r2SCAN with spin–orbit coupling run on tetragonal intermetallic Ti3TaCo2 [P4/mmm] finished: upper bound on (BH)_max = 9 kJ/m³